Crystal	Symmetry	Case	Method	Remark	Result
Na6PbO5	I4mm	-	r²SCAN	-	F_vib including zero-point energy at 50 K 48 meV atom⁻¹; F_vib including zero-point energy at 100 K 46 meV atom⁻¹; F_vib including zero-point energy at 200 K 34 meV atom⁻¹; F_vib including zero-point energy at 298 K 12 meV atom⁻¹; F_vib including zero-point energy at 600 K -92 meV atom⁻¹; F_vib including zero-point energy at 1000 K -289 meV atom⁻¹
carborundum	P3m1	-	r²SCAN	-	percent a-axis strain at 1% volumetric strain 0.33; percent c-axis strain at 1% volumetric strain 0.33
langasite-type Sr3Fe3NbSi2O14	-	-	r2SCAN+U and HSE06	signs depend on the cell's orientation	piezo coefficient d11 -7.8 pC/N; piezo coefficient d14 -3.1 pC/N
AgV3O8	P21/m	n-type carriers	HSE06 + SOC	-	S (600 K, doping 1e+18 cm⁻³) -740 μV/K; S (600 K, doping 1e+19 cm⁻³) -542 μV/K; S (600 K, doping 1e+20 cm⁻³) -343 μV/K; S (600 K, doping 1e+21 cm⁻³) -142 μV/K